Calculated properties

* TiMn₂S₆ (No. 12): PBEsol+DMFT highest long-lived on-site d-electron moment in the paramagnetic (PM) phase 2.779 μ_B, highest instantaneous on-site magnetic moment of the d electrons 3.078 μ_B